Calculated properties

Q: What does PET-OMat-S (machine-learned potential) give for neutral Xe at an interstitial site in monoclinic La6P3As2Bi [#12] (36-atom cell, μ_i = μ_i(pure element))?
A: The defect formation energy is 4.04 eV.

Task: estimate the DFT (r2SCAN) result for a neutral Co-on-Ga antisite (8-fold site) in FeCo4Ga3 [P4/mmm] (32-atom cell, from the pure elements) (remark: doubtful).
Answer: defect formation energy 0.48 eV

Q: What does hybrid DFT (HSE06) give for a neutral Au antisite on the Sc site (site 2 of 2) in hexagonal ScAuGa [#187] (36-atom cell, μ_i = μ_i(pure element)) (remark: doubtful: it includes the strain energy of another functional's geometry)?
A: The defect formation energy is 2.29 eV.

Q: What does r2SCAN+SOC give for a neutral Si vacancy (site 2 of 2) in tetragonal Y8Si5As [#82] (28-atom cell, μ_i = μ_i(pure element)) (remark: doubtful: it includes the strain energy of another functional's geometry)?
A: The defect formation energy is 2.85 eV.

Task: estimate the hybrid DFT (HSE06) result for a neutral W antisite on the Al site (next to 6 Al and 6 V) in trigonal V3WAl2C2 [#156] (32-atom cell, μ_i = μ_i(pure element)) (remark: doubtful: it includes the strain energy of another functional's geometry).
Answer: defect formation energy 1.44 eV

Q: What does PET-OMAD-S (machine-learned potential) give for a neutral Zn antisite on the Te site (site 6 of 7) in monoclinic CdZn7SeTe7 [#6] (32-atom cell, μ_i = μ_i(pure element))?
A: The defect formation energy is 2.79 eV.

Q: What does PET-OMAD-S (machine-learned potential) give for a neutral C vacancy (site 2 of 3) in trigonal ZrTi5C6 [#164] (48-atom cell, μ_i = μ_i(pure element))?
A: The defect formation energy is 0.94 eV.

Q: What does hybrid DFT (HSE06) give for a neutral Mg vacancy (site 2 of 3) in monoclinic Mg3S2Se [#9] (72-atom cell, μ_i = μ_i(pure element)) (remark: doubtful: it includes the strain energy of another functional's geometry)?
A: The defect formation energy is 6.62 eV.

Q: What does hybrid DFT (HSE06) give for a neutral I vacancy in trigonal KMnSbI6 [#149] (27-atom cell, μ_i = μ_i(pure element)) (remark: doubtful: it includes the strain energy of another functional's geometry)?
A: The defect formation energy is 1.77 eV.

Task: estimate the r2SCAN+D3(BJ) result for a neutral Sn vacancy (site 2 of 4) in trigonal Sn4S3Se2Te3 [#156] (36-atom cell, μ_i = μ_i(pure element)) (remark: doubtful: a reported test of magnetic order or of stability may not show what is said of it).
Answer: defect formation energy 0.43 eV

Q: What does DFT-LDA give for neutral interstitial O in triclinic KSO4 [#2] (24-atom cell, μ_i = μ_i(pure element)) (remark: doubtful: it includes the strain energy of another functional's geometry)?
A: The defect formation energy is 0.34 eV.

Task: estimate the DFT-LDA result for a neutral Po vacancy in orthorhombic Rb2ZnPo2 [#72] (30-atom cell, μ_i = μ_i(pure element)) (remark: doubtful: it includes the strain energy of another functional's geometry).
Answer: defect formation energy 2.24 eV

Q: What does DFT (r2SCAN) give for a neutral Ca vacancy (site 1 of 2) in hexagonal Ca3AsP2 [#189] (36-atom cell, μ_i = μ_i(pure element))?
A: The defect formation energy is 4.36 eV.

Q: What does DFT (PBEsol) give for a neutral La vacancy in LaNi2Al3 [P6/mmm] (36-atom cell, from the pure elements)?
A: The defect formation energy is 4.64 eV.

Task: estimate the DFT (PBEsol) result for neutral interstitial In in cubic Na3AuIn2 [#227] (24-atom cell, μ_i = μ_i(pure element)).
Answer: defect formation energy 0.67 eV

Q: What does vdW-DF give for a neutral P vacancy (site 1 of 4) in PbP2O6 [P21/c] (72-atom cell, from the pure elements) (remark: doubtful: it includes the strain energy of another functional's geometry)?
A: The defect formation energy is 9.29 eV.

Q: What does DFT (r2SCAN) give for a neutral Nb vacancy in Sr2FeNbO6 [P21/c] (40-atom cell, from the pure elements) (remark: not the ground state; doubtful)?
A: The defect formation energy is 11.53 eV.

Q: What does DFT-LDA give for a neutral Sn vacancy (site 1 of 2) in monoclinic AgSn2Sb3 [#9] (36-atom cell, μ_i = μ_i(pure element)) (remark: doubtful: it includes the strain energy of another functional's geometry)?
A: The defect formation energy is 1.34 eV.

Task: estimate the DFT (r2SCAN) result for a neutral Se vacancy (site 3 of 3) in rhombohedral Cd6ZnS4Se3 [#160] (42-atom cell, μ_i = μ_i(pure element)).
Answer: defect formation energy 2.86 eV

Task: estimate the MACE-MPA-0 (machine-learned potential) result for a neutral Zr vacancy (site 2 of 2) in hexagonal Zr4C2SbS [#187] (32-atom cell, μ_i = μ_i(pure element)).
Answer: defect formation energy 3.76 eV

Task: estimate the r2SCAN+D3(BJ)-ATM result for a neutral Sb vacancy (site 6 of 7) in rhombohedral InAl6Sb7 [#160] (42-atom cell, μ_i = μ_i(pure element)) (remark: doubtful: it includes the strain energy of another functional's geometry).
Answer: defect formation energy 4.02 eV

Q: What does r2SCAN+D3(BJ) give for a neutral Mo vacancy in trigonal HfMoAs [#157] (27-atom cell, μ_i = μ_i(pure element))?
A: The defect formation energy is 1.11 eV.

Q: What does DFT (r2SCAN) give for neutral N at an interstitial site in cubic Ni4CuIn [#216] (24-atom cell, μ_i = μ_i(pure element)) (remark: not the ground state; doubtful)?
A: The defect formation energy is 1.11 eV.

Task: estimate the hybrid DFT (HSE06) result for neutral H at an interstitial site in tetragonal Au4Al3 [#139] (35-atom cell, μ_i = μ_i(pure element)) (remark: doubtful: it includes the strain energy of another functional's geometry).
Answer: defect formation energy 1.17 eV

Q: What does vdW-DF2 give for a neutral Sn vacancy in trigonal Cd2SnS2Se [#156] (24-atom cell, μ_i = μ_i(pure element)) (remark: doubtful: it includes the strain energy of another functional's geometry)?
A: The defect formation energy is 0.38 eV.

Q: What does PET-MAD-S 1.6 (machine-learned potential) give for a neutral Sn vacancy (site 2 of 2) in In12GaSn3 [P4/mmm] (32-atom cell, from the pure elements)?
A: The defect formation energy is -0.11 eV.

Task: estimate the DFT (PBEsol) result for a neutral In-on-Y antisite in LaY2ScIn4 [R-3m] (32-atom cell, from the pure elements).
Answer: defect formation energy 0.43 eV

Q: What does MACE-MPA-0 (machine-learned potential) give for a neutral La antisite on the Au site in tetragonal La2AuGe [#123] (32-atom cell, μ_i = μ_i(pure element))?
A: The defect formation energy is 1.81 eV.

Task: estimate the PET-OMat-S (machine-learned potential) result for a neutral Y vacancy (site 2 of 2) in orthorhombic Y3MoC3 [#63] (28-atom cell, μ_i = μ_i(pure element)).
Answer: defect formation energy 5.04 eV

Task: estimate the PET-OMat-S (machine-learned potential) result for a neutral Si antisite on the Ni site (site 3 of 5) in tetragonal FeNi14Si [#123] (32-atom cell, μ_i = μ_i(pure element)).
Answer: defect formation energy -1.57 eV

Task: estimate the TM result for a neutral Al antisite on the Yb site (20-fold site) in monoclinic YbCuAl2 [#12] (36-atom cell, μ_i = μ_i(pure element)) (remark: doubtful: it includes the strain energy of another functional's geometry).
Answer: defect formation energy 2.50 eV

Q: What does BEEF-vdW give for a neutral Sb vacancy (site 1 of 4) in Sb8Se3 [C2/m] (44-atom cell, Se-rich) (remark: doubtful: it includes the strain energy of another functional's geometry)?
A: The defect formation energy is 0.84 eV.